r²SCAN predicts that RbK5Si6B18 (No. 156) has a shear modulus of 86.9 GPa and a Young's modulus of 201 GPa.
r²SCAN gives Cs4(OH)I3 (No. 99) a shear modulus of 7 GPa and a Young's modulus of 17 GPa.
r2SCAN+U gives V8O9 (No. 167) a shear modulus of 101 GPa and a Young's modulus of 254 GPa.
r2SCAN+U gives LaRu3V2O14 (No. 5) a shear modulus of 55 GPa and a Young's modulus of 139 GPa.
r²SCAN gives Mn2AlSn3Si3 (Cmcm) a shear modulus of 44 GPa and a Young's modulus of 112 GPa.
r²SCAN gives Cr4Co4Ga3 (I4/mmm) a shear modulus of 102 GPa and a Young's modulus of 253 GPa.
r²SCAN gives TaMn (No. 166) a shear modulus of 99 GPa and a Young's modulus of 245 GPa.
r²SCAN predicts that W5Be4B2 (No. 139) has a shear modulus of 132 GPa and a Young's modulus of 334 GPa.
r²SCAN predicts that YMn3O5 (R-3m) has a shear modulus of 45 GPa and a Young's modulus of 123 GPa.
r2SCAN+rVV10 gives Al2(CN2)3 (No. 167) a shear modulus of 57 GPa and a Young's modulus of 146 GPa.
r²SCAN predicts that Nb2V4O9 (No. 165) has a shear modulus of 64 GPa and a Young's modulus of 172 GPa.
r²SCAN predicts that Ca3Lu2CrFe4C10 (No. 38) has a shear modulus of 83 GPa and a Young's modulus of 203 GPa.
r²SCAN predicts that HfVB4 (No. 55) has a shear modulus of 195 GPa and a Young's modulus of 468 GPa.
r²SCAN predicts that Mg2TcO4 (No. 44) has a shear modulus of 67 GPa and a Young's modulus of 174 GPa.
r2SCAN+U gives Mg3Ni2Mn3O8 (No. 21) a shear modulus of 97 GPa and a Young's modulus of 246 GPa.
r²SCAN gives LiBa2Al(BF4)2F6 (No. 146) a shear modulus of 20 GPa and a Young's modulus of 52 GPa.
r²SCAN predicts that AgAsO3 (No. 15) has a shear modulus of 11 GPa and a Young's modulus of 31 GPa.
r²SCAN gives Sc2Rh5AlB2 (No. 127) a shear modulus of 108 GPa and a Young's modulus of 277 GPa.
r²SCAN predicts that LiMn2Al (No. 216) has a shear modulus of 61 GPa and a Young's modulus of 137 GPa.
r²SCAN predicts that LuScCr4Si4 (No. 12) has a shear modulus of 64 GPa and a Young's modulus of 159 GPa.
PBEsol predicts that Ti2V4CoAl3 (R-3m) has a shear modulus of 26 GPa and a Young's modulus of 73 GPa.
r²SCAN predicts that FeIr (No. 221) has a shear modulus of 98.2 GPa and a Young's modulus of 261 GPa.
r²SCAN predicts that Sc3AlO (No. 221) has a shear modulus of 71 GPa and a Young's modulus of 174 GPa.
r²SCAN predicts that Ti5CrB9 (No. 63) has a shear modulus of 241.6 GPa and a Young's modulus of 546 GPa.